Calculated properties

With r2SCAN, we obtain for ordered AlP₀.₅Sb₀.₅ (#160) (at p = 4 GPa) a hole mass (harmonic mean over directions) of 0.247 m_e.
With RPBE+D3, we obtain for ordered Mg₀.₅Zn₀.₅Se (#156) (+0.75% strain applied along the [11-20] axis) a hole mass (harmonic mean over directions) of 0.371 m_e.